Computed values

Hf3TiS2Se6 in P3m1, neutral Hf monovacancy (site 1 of 3), cell size N_atoms = 48; r2SCAN+D3(BJ); mean outward shift of the defect site's first shell of neighbours: -0.047 Å; largest shift of a host atom: 0.111 Å
ScCoP in P31m, neutral Co-on-Sc antisite defect, cell size N_atoms = 27; r2SCAN meta-GGA; mean outward shift of the defect site's first shell of neighbours: -0.025 Å; largest shift of a host atom: 0.192 Å